According to rev-vdW-DF2//r2SCAN+rVV10, the reaction Mo(CO)6 → Mo(CO)5* + CO at a full inhibitor layer of ethanethiol (bound by EtSH + OH* → C2H5S* + H2O; 4.5 per nm²), less one molecule per cell, on OH-terminated amorphous Al₂O₃ (7.2 OH nm⁻²) (A = 1.11 nm² per cell) (remark: not checked against measurements; one patch of a glass that a learned potential made; the slab has a lower form) has a transition-state energy (relative to the separated reactants) of 0.66 eV, an activation barrier (from the adsorbed state) of 1.23 eV, a reaction energy (from the separated reactants to the adsorbed products) of 0.41 eV and a reaction energy (from the separated reactants to the separated products) of 0.41 eV.

According to r2SCAN-D4//ωB97X-D3(BJ), the gas-phase ion-pair formation e⁻ + SiH2(OMe) → SiH(OMe)⁺ + H⁻ + e⁻ (remark: not checked against measurements) has a thermochemical threshold energy at 0 K of 10.04 eV.

At the harmonic transition-state theory on RPBE//rev-vdW-DF2 level, the reaction Ti(CH3CH(CH3)O)3* → Ti(CH3CH(CH3)O)2* + CH3CH(CH3)O* on Si-terminated C49-TiSi2(021) (axes a < c < b) shows a log10 of the forward rate constant in s⁻¹ (200 °C) of 9.5, a log10 of the forward rate constant in s⁻¹ (300 °C) of 10.0 and a log10 of the forward rate constant in s⁻¹ (400 °C) of 10.4.

According to RPBE//r2SCAN+rVV10, the removal of one surface atom as AlF3(g) on AlN(10-10), with one F on each top Al and one H on each top N, after adsorbing 4.3 HF per nm² (surface area of 0.93 nm² per cell) (remark: not checked against measurements; a rebuilt layer, which a real surface needn't reach; an upper bound) has a removal energy (at the easiest site found, with any ligands taken from the surface) of 1.49 eV.

At the PBEsol + Landauer transport level, Ag at the Σ7 (213̄0)[0001] STGB in hcp Ru (on Ru sites, solute coverage 3.28 atoms/nm²) (remark: the same calculation in r2SCAN missed its lab check on pure metals' clean boundaries; may not be converged) shows a specific resistance added to the clean boundary's of 0.227 fΩ m², a specific resistance of 0.807 fΩ m², a mean electron reflection probability of 54.0 % and a Landauer conductance per area of 0.6697 ×10¹⁵ S/m².

At the RPBE on rescaled r2SCAN geometries level, a free-standing 1.81 nm thick (110) film of MoSi2 in I4/mmm (8 atomic layers, with 5.6 F atoms/nm² adsorbed in an ordered layer on the top face, 300 K, current along [1-10]) (remark: not checked against measurements) shows a ballistic conductance per width of 5.79 G₀/nm, a ballistic conductance per cross-sectional area of 0.245 ×10¹⁵ S/m², a ratio to the bulk's ballistic conductance per area of 2.12, a ratio to the bulk's conductivity (at the same constant relaxation time) of 1.32 and a ratio to the clean film's ballistic conductance (along the same crystal direction) of 0.852.

At the r2SCAN ΔSCF on r2SCAN+rVV10 geometries level, a C atom (in C2F3O2; bonded to 2 O and C) of the adsorbed product of the step OH* + CF3COOH → O2CCF3* + H2O on hydroxyl-covered MgO(111) bearing 13.1 bridge-bonded OH per nm² (θ = 1.09 nm⁻²) (remark: its lab check passed, but had no case like this; the product may have lower forms; less sure, as electrons probably drifted into a level that the hole pulls down) shows a core-level C 1s binding energy (from the vacuum level of the adsorbate-free surface, calibrated to one measured line) of 291.92 eV.

At the rev-vdW-DF2//r2SCAN+rVV10 level, trisilylamine adsorbed on bare Si0.5Ge0.5(100), with buckled dimers (p(2×2)) (undissociated, 0.82 molecules/nm²) (remark: the same calculation in r2SCAN+rVV10 missed its lab check; one random arrangement of the alloy; at best metastable, as a reacted form is lower in r2SCAN+rVV10) shows an adsorption energy (negative if bound) of -0.85 eV.